Calculated properties

Within DD-PBE0 on HSE06 geometries, Sc on Ga's site next to a vacancy of N in wurtzite GaN (P63mc) (charge +2, spin 1/2, about Cs symmetry, nucleus: Ga with 4 N at 1.92 to 2.00 Å, 6.04 Å from the atom with the most spin, mean of 2 alike) (remark: rough, as it's sensitive to the k-mesh; the isotropic part lacks core polarization) is found to have an isotropic ⁶⁹Ga hyperfine coupling a of 14.3 MHz and an axial ⁶⁹Ga hyperfine coupling b (A∥ = a + 2b) of 1.47 MHz. Within HSE06 hybrid DFT, the point defect Ge_P in GaP (gallium(III) phosphide) (charge 0, spin 1/2, about C1 symmetry, nucleus: Ga with 3 P at 2.36 to 2.37 Å and 1 Ge at 2.38 Å, 2.38 Å from the atom with the most spin) (remark: sensitive to the k-mesh; the isotropic part lacks core polarization) is found to have an isotropic ⁶⁹Ga hyperfine coupling a of -49.2 MHz and an axial ⁶⁹Ga hyperfine coupling b (A∥ = a + 2b) of -0.71 MHz. Within PBEsol on HSE06 geometries, the Sn_Ga-V_Ga complex in monoclinic gallia (charge 0, spin 1, on the Ga site with 4 O at a mean 1.84 Å and the Ga site with 4 O at a mean 1.84 Å, about C2h symmetry, nucleus: Ga with 4 O at 1.82 to 1.86 Å, 4.28 Å from the atom with the most spin, mean of 2 alike) (remark: the isotropic part lacks core polarization) is found to have an isotropic ⁶⁹Ga hyperfine coupling a of -3.74 MHz and an axial ⁶⁹Ga hyperfine coupling b (A∥ = a + 2b) of 0.15 MHz. The O_As-Sn_Ga complex in GaAs (gallium(III) arsenide) (charge +1, spin 1/2, about C3v symmetry, nucleus: Ga with 4 As at 2.45 to 2.46 Å, 8.11 Å from the atom with the most spin, mean of 3 alike) was studied in DD-PBE0 on HSE06 geometries (remark: this charge is never the stable one; the isotropic part lacks core polarization), where its isotropic ⁶⁹Ga hyperfine coupling a equals 11.2 MHz and its axial ⁶⁹Ga hyperfine coupling b (A∥ = a + 2b) equals 1.63 MHz.